Computed values

We ran r²SCAN on tetragonal Al2GaTi in No. 139 and found that its net spin moment is 0.0 μB/atom.
When orthorhombic Pb6Li5 in No. 71 is calculated with PBE, the net spin moment is 0.0 μB/atom.
We ran HSE06 on trigonal GaGeSbO6 in No. 149 and found that its net spin moment is 0.0 μB/atom.
We ran PBEsol on trigonal BiLi2Se2Br in No. 164 and found that its net spin moment is 0.0 μB/atom.